Randomly distributed substitutional Cl on Si sites in orthorhombic NiSi (Pnma) (6.2 per 100 lattice sites, or 12% of the Si sites) was studied in r²SCAN on PBEsol geometries, where its rough share of the projected density of states at the Fermi level (on Ni) equals 80 %, its rough share of the projected density of states at the Fermi level (on Si) equals 15 % and its rough share of the projected density of states at the Fermi level (on Cl) equals 4 %.
Within r²SCAN on PBEsol geometries, randomly distributed substitutional In on Si sites in cubic CoSi2 (Fm-3m) (12.1 per 100 lattice sites, or 18% of the Si sites) is found to have a rough share of the projected density of states at the Fermi level (on Co) of 74 %, a rough share of the projected density of states at the Fermi level (on Si) of 16 % and a rough share of the projected density of states at the Fermi level (on In) of 11 %.
Randomly distributed substitutional Sb on Mo sites in cubic Mo (Im-3m) (3.0 per 100 lattice sites) was studied in r²SCAN on PBEsol geometries, where its rough share of the projected density of states at the Fermi level (on Mo) equals 99 % and its rough share of the projected density of states at the Fermi level (on Sb) equals 1 %.
Randomly distributed substitutional Pd on Cu sites in tetragonal CuAl2 (I4/mcm) (2.9 per 100 lattice sites, or 9% of the Cu sites) was studied in r²SCAN on PBEsol geometries, where its rough share of the projected density of states at the Fermi level (on Cu) equals 49 %, its rough share of the projected density of states at the Fermi level (on Al) equals 44 % and its rough share of the projected density of states at the Fermi level (on Pd) equals 8 %.